Simulation summary

| formula | system | functional | result |
|---|---|---|---|
| third transition state in the aqueous cleavage of the Si-O bond of SiF3-OSiH3 (a cluster model of SiO2) by HF with HCl | 3 further explicit waters, etchant at 1 mol/L, its parts already together, associative path; at this point: Si-O forms | B3LYP-D4/C-PCM | Si-O bond distance (bond to the leaving group) 1.858 Å; imaginary-mode frequency ν_i (magnitude) 48 1/cm; Si-O distance (forming bond) 3.271 Å; angle between the incoming and leaving groups at the reaction center 74 degrees |
| the second intermediate in the aqueous cleavage of the Si-O bond of Si(NHSiH3)2(OH)-OSiH3 (a cluster model of silicon oxynitride) by HF | 3 further explicit waters, etchant at 1 mol/L, associative path; at this point: adduct | B3LYP-D4/C-PCM | Si-O bond distance (bond to the leaving group) 1.977 Å; length of the new Si-F bond 1.702 Å; angle between the newly bound group and the leaving group at the reaction center 177 degrees |
| third transition state for Si–O bond cleavage in Si(OSiH3)3-OSiH3 (SiO2 cluster model) by HF in water | 3 further explicit waters, etchant at 1 mol/L, associative path; at this point: Si-O breaks | B3LYP-D4/C-PCM | Si-O bond distance (bond to the leaving group) 2.247 Å; imaginary-mode frequency ν_i (magnitude) 105 1/cm |
| second intermediate in the aqueous cleavage of the Si-O bond of Si(NH2)3-OSiH3 (a cluster model of silicon oxynitride) by water | 3 further explicit waters, in pure water, associative path; at this point: adduct | B3LYP-D4/C-PCM | Si-O bond distance (bond to the leaving group) 1.741 Å |
| the second intermediate in the aqueous cleavage of the Si-O bond of SiF2-O in the ring SiF2O(SiH2O)4 (a cluster model of SiO2) by HF2⁻ | 3 further explicit waters, etchant at 1 mol/L, associative path; at this point: adduct | B3LYP-D4/C-PCM | Si-O bond distance (bond to the leaving group) 1.812 Å |
| the product complex of the gas-phase reaction Si(OCH3)3(CH2CH2CH3) + Si(NH2)4 → Si(NH2)(OCH3)2(CH2CH2CH3) + Si(NH2)3(OCH3) | singlet; second reactant: a molecular model of an amino group; surface modeled: silicon nitride | ωB97X-D3(BJ) | d(Si–O) for the bond formed by the reaction 1.66 Å; Si-O MBO (bond formed on reaction) 1.05 |
| first transition state in the aqueous cleavage of the Si-O bond of Si(OH)3-OB(OH)2 (a cluster model of borosilicate glass) by H3PO4 | 3 further explicit waters, etchant at 1 mol/L, associative path; at this point: Si-O forms | B3LYP-D4/C-PCM | Si-O bond distance (bond to the leaving group) 1.671 Å; imaginary-mode frequency ν_i (magnitude) 146 1/cm; Si-O distance (forming bond) 2.275 Å; angle between the incoming and leaving groups at the reaction center 178 degrees |
| intermediate in the aqueous cleavage of the Si-O bond of SiH3-OH by F⁻ | 3 further explicit waters, etchant at 1 mol/L, associative path; at this point: adduct | B3LYP-D4/C-PCM | Si-O bond distance (bond to the leaving group) 1.852 Å; length of the new Si-F bond 1.780 Å; angle between the newly bound group and the leaving group at the reaction center 177 degrees |
| intermediate of the gas-phase reaction Al(CH3CH(CH3)O)(CH3)2 + Si(OH)(OSiH3)3 → Al(CH3)2(OH) + Si(OSiH3)3(OCH(CH3)2) | singlet, with both the old and the new bonds; second reactant: a molecular model of a lone silanol; surface modeled: silica | ωB97X-D3(BJ) | d(Si–O) for the bond formed by the reaction 1.73 Å; Si-O MBO (bond formed on reaction) 0.81 |
| the first intermediate in the aqueous cleavage of the Si-O bond of SiF3-OSi(OH)2F (a cluster model of SiO2) by HF | 3 further explicit waters, etchant at 1 mol/L, associative path; at this point: adduct | B3LYP-D4/C-PCM | Si-O bond distance (bond to the leaving group) 1.651 Å |
| the first transition state in the aqueous cleavage of the Si-O bond of Si(OSiH3)2F-OSiH3 (a cluster model of SiO2) by H2SO4 | 3 further explicit waters, etchant at 1 mol/L, its parts already together, associative path; at this point: Si-O forms | B3LYP-D4/C-PCM | Si-O bond distance (bond to the leaving group) 1.639 Å; imaginary-mode frequency ν_i (magnitude) 89 1/cm; Si-O distance (forming bond) 2.200 Å; angle between the incoming and leaving groups at the reaction center 80 degrees |
| reaction Si(OCH3)4(g) + Si2H6(g) → CH3OSi(OCH3)(SiH3)OCH3(g) + SiH3OCH3(g) | - | ωB97X-D3(BJ) | r(Si–O) of the reacting bond in the first reactant 1.63 Å; Si–O Mayer bond order in the first reactant (reacting bond) 1.21; Si Hirshfeld charge (first reactant) 0.55 e; length of the reacting Si–Si bond in the second reactant 2.33 Å; order of the reacting silicon-silicon bond in the second reactant from Mayer analysis 0.95; partial atomic charge (Hirshfeld) on the reacting silicon of the second reactant 0.2 e |